Formula; Space group; System; Method; Remark; Net spin on all the C atoms [electrons]; Net spin on all the Si atoms [electrons]
4H-SiC; P63mc; vacancy of Si, 4H polytype, charge -2, spin 1, on the quasi-cubic site of Si, about Cs symmetry; hybrid DFT (HSE06); not fully relaxed; 1.93; 0.07